DFT results

SCAN predicts that SnGe3 (P63mc) (-3% uniaxial strain along [0001]) has a DOS within ~0.2 eV of E_F of 0.046 states/eV per atom.
r2SCAN gives B1 Re3 (Cmcm, No. 63) a DOS within ~0.2 eV of E_F of 0.526 states/eV per atom.